Crystal; Case; Method; Remark; Segregation energy from the same sort of site in bulk NiAl (negative if bound) (most stable site) [eV]
substitutional Ta on Ni sites at the Σ3 (112)[1-10] STGB in CsCl-structured NiAl; areal solute density 1.24 atoms/nm²; RPBE; not checked against measurements; -0.72